Relaxed structures from a DFT study of a Si vacancy near the interface of pseudomorphic Si on Si0.75Ge0.25(001)

They can include metastable forms and reference structures, such as a clean host or a free molecule. Learned potentials proposed many of the starting structures, and made any amorphous part.

A periodic cell (Ge30Si209, charge +1, net moment 1 μB), relaxed in r2SCAN:
239
Lattice="12.287 0 0 0 12.287 0 0 0 32.6992" pbc="T T T"
Si 7.993 0.602 0.678
Si 11.675 1.866 0.689
Si 3.068 3.056 0.707
Si 6.743 4.318 0.679
Ge 10.439 5.524 0.711
Si 1.849 6.743 0.708
Si 5.524 7.995 0.702
Ge 9.207 9.216 0.711
Ge 0.637 10.402 0.692
Si 4.315 11.666 0.708
Si 6.163 6.158 2.04
Ge 0.015 0.023 2.079
Si 3.698 1.222 2.066
Ge 7.38 2.462 2.068
Si 11.071 3.663 2.092
Si 2.432 4.892 2.05
Si 9.84 7.373 2.109
Si 1.244 8.556 2.099
Si 4.907 9.825 2.076
Si 8.554 11.078 2.074
Si 1.885 0.613 3.447
Si 5.523 1.812 3.44
Si 0.609 4.312 3.439
Ge 4.29 5.545 3.419
Si 7.984 6.768 3.417
Si 3.071 9.219 3.447
Si 6.736 10.448 3.442
Si 9.249 3.056 3.455
Si 11.688 7.966 3.457
Ge 10.405 11.673 3.477
Si 6.146 0.002 4.812
Ge 1.223 2.456 4.84
Ge 4.917 3.658 4.848
Ge 8.612 4.921 4.825
Si 0.006 6.132 4.829
Si 3.648 7.385 4.814
Si 7.364 8.594 4.763
Si 11.075 9.798 4.802
Si 2.491 11.074 4.798
Si 9.812 1.254 4.865
Si 7.962 0.646 6.188
Si 11.643 1.842 6.233
Si 3.06 3.077 6.247
Si 6.77 4.292 6.227
Si 10.479 5.515 6.216
Si 1.841 6.745 6.189
Ge 5.532 7.958 6.17
Ge 9.22 9.165 6.168
Ge 0.626 10.463 6.187
Si 4.303 11.722 6.167
Si 1.221 8.578 7.54
Si -0.001 0.028 7.598
Si 3.69 1.237 7.576
Si 7.372 2.463 7.577
Si 11.06 3.684 7.594
Si 2.453 4.922 7.58
Si 6.139 6.11 7.582
Si 9.813 7.317 7.575
Ge 4.928 9.876 7.557
Ge 8.617 11.078 7.571
Si 1.85 0.637 8.938
Si 5.528 1.873 8.929
Si 9.211 3.061 8.946
Si 0.619 4.306 8.949
Si 4.303 5.497 8.936
Si 7.979 6.713 8.924
Ge 3.035 9.23 8.948
Ge 11.663 7.99 8.95
Si 6.773 10.453 8.95
Si 10.471 11.684 8.971
Ge 6.173 0.029 10.317
Si 9.821 1.226 10.309
Si 1.263 2.477 10.3
Si 4.912 3.681 10.322
Si 8.566 4.891 10.296
Si 0.025 6.134 10.324
Ge 3.693 7.338 10.347
Ge 7.383 8.586 10.318
Si 11.054 9.854 10.35
Si 2.401 11.09 10.314
Si 8.024 0.637 11.72
Ge 11.695 1.818 11.678
Si 3.072 3.085 11.69
Si 6.75 4.298 11.687
Ge 10.416 5.563 11.667
Si 1.826 6.739 11.722
Si 5.549 7.949 11.725
Si 9.223 9.25 11.712
Si 0.612 10.442 11.7
Ge 4.261 11.69 11.694
Si 1.249 8.607 13.045
Si 3.644 1.256 13.071
Si 7.388 2.48 13.054
Ge 11.055 3.698 13.101
Si 2.467 4.913 13.071
Si 6.15 6.122 13.082
Si 9.787 7.409 13.065
Ge 4.925 9.805 13.104
Si 8.609 11.079 13.08
Si 0.01 12.253 13.086
Si 1.844 0.585 14.433
Ge 5.525 1.851 14.443
Si 0.65 4.302 14.436
Si 4.299 5.531 14.441
Si 7.977 6.769 14.444
Ge 11.661 8.024 14.422
Si 10.452 11.672 14.436
Si 9.175 3.108 14.457
Si 3.047 9.195 14.463
Si 6.792 10.457 14.466
Ge 9.813 1.244 15.823
Ge 1.24 2.448 15.824
Si 4.911 3.719 15.83
Si 8.587 4.942 15.82
Ge 0.017 6.135 15.831
Si 3.689 7.367 15.809
Si 7.379 8.607 15.813
Si 11.048 9.867 15.828
Si 2.453 11.048 15.805
Si 6.139 12.268 15.829
Si 7.954 0.606 17.198
Si 11.671 1.861 17.222
Si 3.098 3.086 17.203
Si 6.748 4.323 17.18
Si 10.424 5.525 17.192
Si 1.877 6.771 17.2
Si 5.528 7.997 17.163
Si 9.217 9.22 17.175
Si 0.612 10.459 17.17
Si 4.287 11.666 17.169
Si 12.286 0.002 18.542
Si 3.688 1.224 18.536
Si 7.362 2.469 18.526
Si 6.131 6.165 18.539
Si 9.835 7.38 18.534
Si 1.232 8.616 18.53
Si 4.903 9.829 18.53
Si 8.594 11.054 18.537
Si 11.057 3.71 18.564
Si 2.464 4.928 18.553
Si 1.837 0.614 19.894
Si 5.527 1.847 19.883
Si 9.206 3.073 19.883
Si 0.629 4.334 19.916
Si 4.289 5.545 19.913
Si 7.987 6.766 19.876
Si 11.684 7.997 19.89
Si 3.061 9.223 19.897
Si 6.748 10.443 19.879
Si 10.443 11.674 19.888
Si 6.14 0.001 21.23
Si 9.822 1.229 21.231
Si 1.227 2.466 21.238
Si 4.916 3.692 21.237
Si 8.596 4.919 21.225
Si 7.37 8.603 21.225
Si 11.066 9.829 21.248
Si 0.022 6.197 21.291
Si 3.657 7.399 21.28
Si 2.442 11.048 21.263
Si 7.981 0.614 22.58
Si 11.66 1.863 22.573
Si 3.077 3.064 22.578
Si 6.763 4.298 22.582
Si 10.443 5.531 22.573
Si 5.538 7.982 22.578
Si 9.208 9.226 22.573
Si 0.588 10.472 22.62
Si 4.296 11.675 22.579
Si 1.852 6.791 22.701
Si 12.267 0.024 23.928
Si 3.684 1.225 23.934
Si 7.373 2.454 23.931
Si 11.056 3.698 23.932
Si 2.472 4.906 23.943
Si 6.158 6.142 23.928
Si 9.852 7.385 23.901
Si 4.882 9.813 23.909
Si 8.582 11.056 23.928
Si 3.041 9.159 25.232
Si 1.833 0.613 25.274
Si 5.53 1.835 25.278
Si 9.218 3.066 25.278
Si 0.624 4.281 25.28
Si 4.324 5.506 25.287
Si 8.007 6.755 25.285
Si 11.685 7.975 25.261
Si 6.737 10.433 25.282
Si 10.428 11.682 25.277
Si 9.824 1.229 26.639
Si 1.231 2.447 26.64
Si 4.926 3.67 26.637
Si 8.61 4.909 26.628
Si 0.04 6.146 26.604
Si 3.669 7.353 26.602
Si 7.376 8.595 26.619
Si 11.095 9.836 26.592
Si 2.419 11.016 26.574
Si 6.132 12.276 26.626
Si 7.979 0.607 27.98
Si 11.674 1.839 27.986
Si 3.077 3.065 27.983
Si 6.763 4.29 27.985
Si 10.45 5.536 27.965
Si 1.854 6.752 27.989
Si 5.528 7.983 27.963
Si 9.23 9.2 27.959
Si 0.619 10.438 27.982
Si 4.285 11.64 27.952
Si 3.676 1.208 29.319
Si 7.37 2.446 29.337
Si 11.071 3.69 29.331
Si 2.465 4.907 29.335
Si 6.133 6.134 29.321
Si 9.836 7.368 29.321
Si 1.235 8.597 29.332
Si 4.912 9.815 29.316
Si 8.614 11.053 29.319
Si 0.006 12.283 29.332
Si 1.847 0.606 30.688
Si 5.522 1.826 30.682
Si 9.216 3.069 30.679
Si 0.625 4.301 30.688
Si 4.299 5.525 30.693
Si 7.977 6.758 30.668
Si 11.676 7.979 30.675
Si 3.083 9.203 30.685
Si 6.761 10.434 30.667
Si 10.452 11.672 30.678
Si 9.839 1.227 32.038
Si 1.234 2.454 32.038
Si 4.902 3.675 32.04
Si 8.576 4.909 32.017
Si 0.021 6.149 32.033
Si 7.346 8.59 32.022
Si 11.057 9.821 32.01
Si 2.498 11.055 32.027
Si 6.148 12.275 32.034
Si 3.687 7.366 32.053

A periodic cell (Ge30Si209, charge +1, net moment 1 μB), relaxed in r2SCAN:
239
Lattice="12.287 0 0 0 12.287 0 0 0 32.6992" pbc="T T T"
Si 7.981 0.601 0.68
Si 11.665 1.868 0.688
Si 3.057 3.057 0.706
Si 6.729 4.318 0.679
Ge 10.428 5.525 0.709
Si 1.837 6.744 0.708
Si 5.511 7.995 0.705
Ge 9.196 9.217 0.71
Ge 0.626 10.403 0.692
Si 4.299 11.668 0.714
Si 6.153 6.158 2.041
Ge 0.007 0.025 2.078
Si 3.686 1.225 2.07
Ge 7.371 2.462 2.068
Si 11.062 3.665 2.091
Si 2.423 4.893 2.05
Si 9.832 7.375 2.108
Si 1.235 8.557 2.099
Si 4.896 9.826 2.078
Si 8.545 11.079 2.075
Si 5.515 1.812 3.442
Si 0.601 4.313 3.439
Ge 4.282 5.544 3.42
Si 7.977 6.768 3.416
Si 3.063 9.218 3.449
Si 6.728 10.447 3.443
Si 1.876 0.614 3.45
Si 9.241 3.056 3.455
Si 11.681 7.966 3.457
Ge 10.397 11.674 3.477
Si 6.141 0.002 4.813
Ge 1.217 2.457 4.841
Ge 4.912 3.658 4.849
Ge 8.608 4.921 4.825
Si 0 6.133 4.829
Si 3.643 7.385 4.815
Si 7.359 8.593 4.763
Si 11.07 9.799 4.802
Si 2.485 11.074 4.799
Si 9.806 1.254 4.865
Si 7.958 0.645 6.188
Si 11.639 1.842 6.234
Si 3.056 3.076 6.248
Si 6.767 4.291 6.228
Si 10.475 5.514 6.216
Si 1.837 6.743 6.19
Ge 5.528 7.956 6.171
Ge 9.216 9.163 6.168
Ge 0.622 10.461 6.188
Si 4.298 11.721 6.168
Si 1.219 8.577 7.541
Si 12.284 0.027 7.599
Si 3.688 1.236 7.577
Si 7.37 2.462 7.578
Si 11.059 3.684 7.595
Si 2.452 4.921 7.58
Si 6.138 6.109 7.583
Si 9.812 7.316 7.576
Ge 4.926 9.875 7.558
Ge 8.615 11.077 7.571
Si 1.849 0.634 8.938
Si 5.527 1.871 8.929
Si 9.21 3.059 8.946
Si 0.62 4.304 8.95
Si 4.303 5.495 8.938
Si 7.979 6.711 8.925
Ge 3.034 9.228 8.949
Ge 11.663 7.987 8.951
Si 6.772 10.45 8.951
Si 10.471 11.682 8.971
Ge 6.175 0.027 10.317
Si 9.823 1.224 10.308
Si 1.266 2.475 10.3
Si 4.915 3.679 10.323
Si 8.568 4.889 10.296
Si 0.028 6.132 10.324
Ge 3.696 7.336 10.348
Ge 7.385 8.584 10.32
Si 2.402 11.088 10.314
Si 11.056 9.853 10.35
Si 8.027 0.635 11.72
Ge 11.7 1.815 11.676
Si 3.077 3.082 11.691
Si 6.754 4.296 11.687
Ge 10.421 5.56 11.667
Si 1.83 6.735 11.723
Si 5.552 7.945 11.727
Si 9.227 9.248 11.713
Si 0.615 10.439 11.7
Ge 4.264 11.687 11.694
Si 1.256 8.604 13.046
Si 3.652 1.252 13.073
Si 7.395 2.477 13.054
Ge 11.063 3.693 13.1
Si 2.474 4.909 13.072
Si 6.156 6.117 13.085
Si 9.793 7.406 13.063
Ge 4.931 9.804 13.104
Si 8.615 11.078 13.081
Si 0.015 12.251 13.086
Si 1.85 0.581 14.433
Ge 5.535 1.847 14.445
Si 0.657 4.298 14.437
Si 4.306 5.525 14.444
Si 7.987 6.765 14.442
Ge 11.667 8.021 14.422
Si 10.459 11.67 14.438
Si 9.185 3.103 14.455
Si 3.054 9.191 14.464
Si 6.8 10.455 14.465
Ge 9.824 1.242 15.827
Ge 1.248 2.442 15.827
Si 4.92 3.711 15.835
Si 8.599 4.936 15.816
Ge 0.026 6.13 15.831
Si 3.699 7.363 15.81
Si 7.39 8.604 15.809
Si 11.056 9.864 15.828
Si 2.463 11.046 15.805
Si 6.155 12.266 15.833
Si 7.971 0.603 17.207
Si 11.681 1.86 17.229
Si 3.103 3.079 17.209
Si 6.765 4.315 17.176
Si 10.434 5.519 17.191
Si 1.886 6.766 17.2
Si 5.543 7.992 17.157
Si 9.227 9.215 17.174
Si 0.622 10.454 17.17
Si 4.3 11.665 17.165
Si 3.702 1.215 18.542
Si 7.376 2.467 18.531
Si 6.152 6.159 18.53
Si 9.843 7.372 18.529
Si 1.244 8.613 18.529
Si 4.925 9.83 18.518
Si 8.612 11.043 18.548
Si 0.011 12.281 18.547
Si 11.069 3.71 18.574
Si 2.473 4.924 18.557
Si 1.843 0.615 19.901
Si 5.539 1.849 19.886
Si 9.217 3.073 19.892
Si 0.639 4.341 19.93
Si 4.314 5.536 19.895
Si 8 6.761 19.877
Si 11.692 7.983 19.88
Si 3.088 9.218 19.875
Si 6.76 10.441 19.881
Si 10.464 11.669 19.902
Si 6.156 0.005 21.228
Si 9.832 1.222 21.241
Si 4.926 3.695 21.24
Si 8.61 4.92 21.235
Si 3.699 7.395 21.249
Si 7.384 8.601 21.223
Si 1.238 2.466 21.251
Si 0.034 6.21 21.312
Si 11.074 9.792 21.264
Si 2.484 11.035 21.262
Si 7.989 0.612 22.588
Si 11.674 1.839 22.58
Si 3.078 3.098 22.586
Si 6.769 4.304 22.59
Si 10.452 5.532 22.592
Si 5.555 7.989 22.576
Si 9.209 9.209 22.59
Si 0.616 10.472 22.586
Si 4.319 11.691 22.586
Si 1.9 6.851 22.661
Si 3.684 1.244 23.937
Si 7.373 2.456 23.935
Si 11.057 3.68 23.942
Si 6.137 6.142 23.934
Si 9.813 7.366 23.939
Si 4.912 9.825 23.914
Si 8.594 11.054 23.933
Si 2.453 4.95 23.953
Si 12.283 12.274 23.963
Si 3.029 9.161 25.15
Si 1.843 0.621 25.285
Si 5.529 1.841 25.284
Si 9.21 3.07 25.288
Si 0.609 4.307 25.284
Si 4.306 5.515 25.291
Si 7.971 6.75 25.29
Si 11.629 8.008 25.267
Si 6.75 10.438 25.286
Si 10.423 11.674 25.296
Si 9.816 1.232 26.643
Si 1.222 2.463 26.638
Si 4.915 3.675 26.64
Si 8.594 4.912 26.637
Si -0.001 6.169 26.606
Si 3.644 7.373 26.584
Si 7.36 8.595 26.63
Si 11.043 9.828 26.631
Si 2.414 10.999 26.556
Si 6.127 12.277 26.628
Si 4.271 11.635 27.943
Si 7.968 0.609 27.987
Si 11.665 1.845 27.988
Si 3.067 3.07 27.984
Si 6.75 4.294 27.989
Si 10.438 5.538 27.972
Si 1.832 6.763 27.971
Si 5.502 7.991 27.955
Si 9.197 9.214 27.987
Si 0.605 10.434 27.969
Si 3.663 1.206 29.313
Si 7.356 2.449 29.34
Si 11.052 3.693 29.336
Si 2.449 4.918 29.326
Si 6.113 6.142 29.318
Si 9.815 7.369 29.329
Si 1.221 8.6 29.33
Si 4.897 9.819 29.318
Si 8.585 11.059 29.339
Si 12.286 12.282 29.325
Si 1.834 0.607 30.686
Si 5.507 1.826 30.682
Si 9.201 3.068 30.684
Si 0.613 4.305 30.684
Si 4.282 5.529 30.689
Si 7.959 6.761 30.669
Si 11.662 7.98 30.674
Si 3.068 9.205 30.684
Si 6.737 10.441 30.68
Si 10.441 11.675 30.677
Si 9.828 1.227 32.041
Si 1.224 2.457 32.035
Si 4.887 3.677 32.037
Si 8.56 4.911 32.018
Si 0.009 6.152 32.032
Si 7.33 8.592 32.026
Si 11.047 9.824 32.008
Si 2.486 11.057 32.028
Si 6.13 12.279 32.043
Si 3.674 7.369 32.053

A periodic cell (Ge30Si209, charge +2), relaxed in r2SCAN:
239
Lattice="12.287 0 0 0 12.287 0 0 0 32.6992" pbc="T T T"
Si 7.991 0.609 0.683
Si 11.673 1.873 0.692
Si 3.066 3.063 0.71
Si 6.741 4.325 0.685
Ge 10.436 5.53 0.714
Si 1.847 6.748 0.712
Si 5.521 8 0.708
Ge 9.207 9.222 0.716
Ge 0.636 10.408 0.696
Si 4.313 11.672 0.713
Si 6.161 6.165 2.046
Ge 0.013 0.029 2.081
Si 3.696 1.229 2.069
Ge 7.377 2.467 2.072
Si 11.068 3.669 2.094
Si 2.43 4.897 2.054
Si 9.839 7.378 2.113
Si 1.242 8.561 2.102
Si 4.905 9.831 2.08
Si 8.553 11.084 2.078
Si 1.884 0.617 3.449
Si 5.521 1.816 3.443
Si 0.607 4.316 3.44
Ge 4.289 5.548 3.422
Si 7.984 6.772 3.42
Si 3.07 9.222 3.449
Si 6.735 10.452 3.444
Si 9.247 3.059 3.458
Si 11.688 7.969 3.459
Ge 10.404 11.677 3.479
Si 6.145 0.005 4.814
Ge 1.221 2.459 4.84
Ge 4.915 3.661 4.85
Ge 8.611 4.924 4.827
Si 0.004 6.135 4.83
Si 3.647 7.389 4.816
Si 7.363 8.597 4.765
Si 11.074 9.801 4.803
Si 2.489 11.077 4.799
Si 9.81 1.257 4.866
Si 7.961 0.647 6.188
Si 11.643 1.843 6.233
Si 3.059 3.078 6.247
Si 6.77 4.293 6.228
Si 10.479 5.516 6.216
Si 1.84 6.746 6.189
Ge 5.532 7.959 6.17
Ge 9.22 9.166 6.168
Ge 0.626 10.464 6.187
Si 4.301 11.723 6.167
Si 1.22 8.578 7.539
Si 12.285 0.028 7.597
Si 3.689 1.237 7.575
Si 7.371 2.463 7.577
Si 11.06 3.685 7.593
Si 2.452 4.923 7.579
Si 6.137 6.11 7.581
Si 9.812 7.317 7.574
Ge 4.926 9.876 7.556
Ge 8.616 11.078 7.57
Si 1.849 0.635 8.936
Si 5.527 1.871 8.927
Si 9.211 3.059 8.943
Si 0.62 4.304 8.947
Si 4.302 5.495 8.934
Si 7.979 6.711 8.923
Ge 11.663 7.988 8.948
Ge 3.034 9.229 8.947
Si 6.772 10.45 8.948
Si 10.471 11.683 8.969
Ge 6.172 0.027 10.313
Si 9.821 1.224 10.305
Si 1.263 2.475 10.297
Si 4.911 3.679 10.32
Si 8.565 4.888 10.293
Si 0.025 6.131 10.321
Ge 3.692 7.335 10.344
Ge 7.381 8.583 10.316
Si 11.053 9.852 10.346
Si 2.399 11.088 10.311
Si 8.023 0.633 11.714
Ge 11.696 1.814 11.672
Si 3.074 3.081 11.687
Si 6.75 4.294 11.682
Ge 10.417 5.558 11.662
Si 1.826 6.734 11.719
Si 5.548 7.944 11.722
Si 9.223 9.245 11.707
Si 0.612 10.438 11.695
Ge 4.261 11.686 11.688
Si 7.389 2.474 13.047
Si 1.249 8.603 13.041
Si 3.647 1.25 13.068
Ge 11.055 3.692 13.095
Si 2.468 4.907 13.068
Si 6.149 6.115 13.078
Si 9.786 7.403 13.058
Ge 4.924 9.802 13.097
Si 8.607 11.074 13.073
Si 0.009 12.249 13.08
Si 1.845 0.577 14.426
Ge 5.529 1.843 14.438
Si 9.176 3.101 14.45
Si 0.65 4.295 14.43
Si 4.3 5.522 14.438
Si 7.978 6.763 14.435
Ge 11.66 8.018 14.414
Si 10.451 11.665 14.428
Si 3.048 9.189 14.457
Si 6.791 10.452 14.457
Ge 9.81 1.235 15.815
Ge 1.24 2.438 15.818
Si 4.913 3.708 15.828
Si 8.584 4.934 15.811
Ge 0.014 6.128 15.823
Si 3.69 7.36 15.803
Si 7.379 8.601 15.8
Si 11.046 9.86 15.82
Si 2.455 11.042 15.798
Si 6.146 12.261 15.826
Si 7.962 0.598 17.2
Si 11.67 1.848 17.211
Si 3.096 3.072 17.198
Si 6.751 4.312 17.174
Si 10.421 5.516 17.181
Si 1.876 6.762 17.189
Si 5.532 7.989 17.151
Si 9.214 9.213 17.163
Si 0.614 10.45 17.159
Si 4.292 11.66 17.16
Si 3.695 1.211 18.535
Si 7.364 2.461 18.524
Si 11.047 3.694 18.549
Si 2.462 4.919 18.542
Si 6.133 6.16 18.53
Si 9.823 7.371 18.517
Si 1.232 8.608 18.517
Si 4.916 9.825 18.513
Si 8.602 11.038 18.542
Si 0.002 12.276 18.537
Si 1.834 0.609 19.889
Si 5.529 1.844 19.881
Si 9.206 3.063 19.882
Si 0.624 4.305 19.89
Si 4.291 5.532 19.895
Si 7.984 6.76 19.874
Si 11.674 7.983 19.86
Si 3.072 9.218 19.867
Si 6.75 10.438 19.877
Si 10.457 11.665 19.893
Si 6.15 0.002 21.224
Si 9.826 1.216 21.234
Si 1.228 2.457 21.24
Si 4.914 3.692 21.235
Si 8.589 4.91 21.222
Si 12.268 6.165 21.246
Si 7.366 8.598 21.224
Si 3.669 7.405 21.256
Si 11.071 9.791 21.255
Si 2.477 11.035 21.254
Si 7.985 0.611 22.583
Si 11.671 1.831 22.572
Si 3.07 3.083 22.574
Si 6.758 4.298 22.584
Si 10.433 5.507 22.573
Si 1.833 6.735 22.578
Si 5.533 7.987 22.584
Si 9.203 9.213 22.58
Si 0.617 10.462 22.585
Si 4.311 11.693 22.58
Si 3.684 1.244 23.937
Si 7.372 2.455 23.932
Si 11.057 3.672 23.936
Si 6.15 6.145 23.927
Si 9.84 7.366 23.907
Si 4.897 9.834 23.914
Si 8.591 11.054 23.93
Si 2.452 4.933 23.953
Si 0.002 12.271 23.957
Si 1.845 0.631 25.286
Si 5.529 1.847 25.283
Si 9.213 3.066 25.283
Si 0.611 4.289 25.284
Si 4.312 5.528 25.284
Si 7.993 6.755 25.29
Si 11.642 7.968 25.287
Si 3.077 9.24 25.275
Si 6.748 10.446 25.29
Si 10.428 11.679 25.287
Si 6.135 0.002 26.632
Si 9.825 1.234 26.644
Si 1.229 2.462 26.647
Si 4.918 3.685 26.636
Si 8.605 4.911 26.631
Si 0.033 6.148 26.617
Si 3.654 7.375 26.6
Si 7.373 8.601 26.623
Si 11.089 9.84 26.61
Si 2.43 11.06 26.616
Si 7.981 0.615 27.986
Si 11.673 1.847 27.991
Si 3.076 3.077 27.988
Si 6.756 4.3 27.987
Si 10.439 5.542 27.975
Si 1.848 6.765 27.993
Si 5.521 7.998 27.966
Si 9.221 9.205 27.973
Si 0.617 10.447 27.995
Si 4.301 11.664 27.979
Si 0.003 0.006 29.341
Si 3.678 1.229 29.334
Si 7.367 2.456 29.34
Si 11.068 3.697 29.337
Si 2.462 4.919 29.339
Si 6.127 6.144 29.322
Si 9.832 7.374 29.331
Si 1.232 8.606 29.342
Si 4.911 9.825 29.327
Si 8.609 11.062 29.328
Si 1.845 0.615 30.694
Si 5.525 1.839 30.693
Si 9.211 3.078 30.683
Si 0.623 4.31 30.691
Si 4.296 5.535 30.697
Si 7.97 6.767 30.673
Si 11.673 7.986 30.683
Si 3.082 9.211 30.693
Si 6.761 10.441 30.678
Si 10.449 11.68 30.685
Si 9.835 1.235 32.043
Si 1.232 2.463 32.042
Si 4.901 3.686 32.047
Si 8.572 4.917 32.021
Si 0.018 6.156 32.038
Si 7.344 8.596 32.03
Si 11.055 9.829 32.016
Si 2.496 11.064 32.033
Si 6.146 12.284 32.041
Si 3.685 7.373 32.059

A periodic cell (Ge30Si209, charge +2), relaxed in HSE06:
239
Lattice="12.287 0 0 0 12.287 0 0 0 32.6992" pbc="T T T"
Si 7.99 0.607 0.68
Si 11.672 1.872 0.689
Si 3.066 3.06 0.708
Si 6.74 4.325 0.682
Ge 10.436 5.528 0.712
Si 1.847 6.746 0.71
Si 5.521 8 0.706
Ge 9.205 9.22 0.714
Ge 0.637 10.404 0.694
Si 4.314 11.67 0.712
Si 6.162 6.164 2.041
Ge 0.013 0.027 2.08
Si 3.696 1.226 2.067
Ge 7.378 2.466 2.07
Si 11.07 3.666 2.093
Si 2.429 4.894 2.05
Si 9.84 7.377 2.112
Si 1.243 8.556 2.101
Si 4.904 9.829 2.078
Si 8.549 11.084 2.076
Si 1.886 0.616 3.447
Si 5.52 1.812 3.441
Si 0.607 4.315 3.439
Ge 4.288 5.547 3.419
Si 7.983 6.771 3.417
Si 3.07 9.221 3.448
Si 6.732 10.451 3.442
Si 9.249 3.057 3.457
Si 11.689 7.966 3.458
Ge 10.401 11.676 3.48
Si 6.145 0.004 4.811
Ge 1.221 2.458 4.841
Ge 4.915 3.659 4.85
Ge 8.613 4.923 4.826
Si 0.005 6.133 4.829
Si 3.645 7.388 4.814
Si 7.362 8.595 4.76
Si 11.075 9.798 4.801
Si 2.491 11.077 4.796
Si 9.809 1.257 4.868
Si 7.959 0.648 6.187
Si 11.64 1.843 6.235
Si 3.058 3.078 6.249
Si 6.771 4.291 6.229
Si 10.481 5.514 6.217
Si 1.84 6.744 6.188
Ge 5.531 7.957 6.169
Ge 9.22 9.162 6.166
Ge 0.627 10.465 6.186
Si 4.301 11.726 6.164
Si 1.22 8.576 7.537
Si -0.001 0.03 7.599
Si 3.69 1.237 7.575
Si 7.371 2.462 7.577
Si 11.06 3.684 7.595
Si 2.452 4.922 7.579
Si 6.138 6.107 7.581
Si 9.812 7.312 7.574
Ge 4.927 9.878 7.554
Ge 8.618 11.078 7.568
Si 1.85 0.637 8.935
Si 5.527 1.873 8.926
Si 9.21 3.058 8.943
Si 0.621 4.305 8.947
Si 4.302 5.492 8.934
Si 7.978 6.707 8.921
Ge 11.662 7.988 8.949
Ge 3.033 9.229 8.947
Si 6.774 10.451 8.948
Si 10.473 11.683 8.97
Ge 6.174 0.029 10.314
Si 9.821 1.223 10.305
Si 1.266 2.476 10.296
Si 4.912 3.678 10.32
Si 8.563 4.886 10.291
Si 0.027 6.13 10.322
Ge 3.693 7.334 10.345
Ge 7.383 8.581 10.315
Si 11.054 9.854 10.349
Si 2.396 11.09 10.31
Si 8.026 0.635 11.717
Ge 11.698 1.813 11.673
Si 3.074 3.082 11.688
Si 6.75 4.294 11.682
Ge 10.415 5.56 11.662
Si 1.826 6.732 11.722
Si 5.55 7.941 11.725
Si 9.223 9.248 11.709
Si 0.612 10.438 11.697
Ge 4.259 11.687 11.689
Si 7.391 2.477 13.048
Si 1.252 8.603 13.04
Si 3.645 1.252 13.069
Ge 11.055 3.693 13.096
Si 2.47 4.907 13.069
Si 6.151 6.114 13.081
Si 9.785 7.406 13.058
Ge 4.925 9.802 13.1
Si 8.609 11.076 13.075
Si 0.011 12.246 13.082
Si 1.845 0.576 14.427
Ge 5.53 1.845 14.44
Si 0.653 4.296 14.431
Si 4.301 5.523 14.439
Si 7.978 6.764 14.437
Ge 11.66 8.021 14.415
Si 10.452 11.666 14.43
Si 9.174 3.104 14.453
Si 3.048 9.188 14.459
Si 6.794 10.453 14.461
Ge 9.81 1.236 15.817
Ge 1.242 2.438 15.82
Si 4.915 3.711 15.83
Si 8.584 4.937 15.813
Ge 0.017 6.129 15.824
Si 3.692 7.36 15.803
Si 7.381 8.602 15.802
Si 11.047 9.863 15.822
Si 2.456 11.042 15.799
Si 6.147 12.261 15.829
Si 7.96 0.598 17.203
Si 11.67 1.851 17.215
Si 3.1 3.074 17.2
Si 6.751 4.315 17.177
Si 10.421 5.516 17.183
Si 1.88 6.763 17.191
Si 5.533 7.99 17.151
Si 9.214 9.215 17.165
Si 0.614 10.453 17.16
Si 4.292 11.66 17.16
Si 3.698 1.212 18.534
Si 7.364 2.463 18.525
Si 2.465 4.92 18.543
Si 6.136 6.162 18.53
Si 9.822 7.371 18.516
Si 1.234 8.61 18.515
Si 4.919 9.827 18.511
Si 8.602 11.039 18.541
Si 0.003 12.278 18.536
Si 11.047 3.697 18.553
Si 1.834 0.614 19.887
Si 5.531 1.845 19.881
Si 9.206 3.064 19.884
Si 0.627 4.307 19.891
Si 4.294 5.53 19.895
Si 7.986 6.76 19.875
Si 11.676 7.984 19.854
Si 3.074 9.22 19.861
Si 6.751 10.44 19.878
Si 10.456 11.67 19.89
Si 6.152 0.003 21.223
Si 9.825 1.218 21.234
Si 1.229 2.458 21.24
Si 4.918 3.691 21.236
Si 8.59 4.91 21.222
Si 12.261 6.169 21.244
Si 3.685 7.412 21.247
Si 7.368 8.599 21.221
Si 11.057 9.787 21.244
Si 2.489 11.039 21.245
Si 0.599 10.507 22.546
Si 7.985 0.612 22.583
Si 11.67 1.833 22.57
Si 3.072 3.083 22.572
Si 6.76 4.296 22.584
Si 10.433 5.505 22.576
Si 1.857 6.702 22.551
Si 5.542 7.984 22.584
Si 9.2 9.216 22.581
Si 4.312 11.698 22.581
Si 3.686 1.245 23.938
Si 7.373 2.454 23.932
Si 11.057 3.671 23.937
Si 6.155 6.142 23.928
Si 9.834 7.364 23.9
Si 4.907 9.835 23.903
Si 8.588 11.056 23.93
Si 2.459 4.923 23.963
Si 12.283 12.281 23.965
Si 1.846 0.632 25.285
Si 5.531 1.846 25.283
Si 9.213 3.065 25.284
Si 0.61 4.285 25.284
Si 4.322 5.521 25.285
Si 7.995 6.753 25.294
Si 11.607 7.958 25.32
Si 3.123 9.241 25.308
Si 6.748 10.444 25.294
Si 10.421 11.681 25.288
Si 6.136 0.001 26.632
Si 9.825 1.234 26.646
Si 1.229 2.46 26.649
Si 4.92 3.679 26.639
Si 8.604 4.908 26.633
Si 0.036 6.138 26.625
Si 3.659 7.355 26.611
Si 7.373 8.599 26.624
Si 11.084 9.851 26.62
Si 2.422 11.064 26.619
Si 7.98 0.613 27.987
Si 11.672 1.845 27.992
Si 3.077 3.074 27.988
Si 6.757 4.296 27.988
Si 10.436 5.539 27.977
Si 1.848 6.761 28
Si 5.525 7.997 27.968
Si 9.219 9.203 27.976
Si 0.616 10.445 28.001
Si 4.303 11.659 27.978
Si 0.003 0.007 29.342
Si 3.677 1.225 29.332
Si 7.367 2.453 29.341
Si 11.068 3.694 29.338
Si 2.463 4.913 29.341
Si 6.125 6.14 29.323
Si 9.83 7.371 29.332
Si 1.233 8.604 29.345
Si 4.912 9.822 29.328
Si 8.61 11.062 29.328
Si 1.846 0.613 30.694
Si 5.524 1.836 30.692
Si 9.21 3.075 30.682
Si 0.623 4.307 30.691
Si 4.296 5.532 30.697
Si 7.968 6.764 30.671
Si 11.672 7.983 30.681
Si 3.083 9.208 30.692
Si 6.76 10.44 30.676
Si 10.448 11.679 30.684
Si 9.835 1.234 32.041
Si 1.232 2.461 32.041
Si 4.899 3.683 32.046
Si 8.57 4.914 32.018
Si 0.019 6.154 32.036
Si 7.342 8.594 32.028
Si 11.055 9.827 32.012
Si 2.498 11.061 32.031
Si 6.146 12.281 32.039
Si 3.685 7.371 32.058
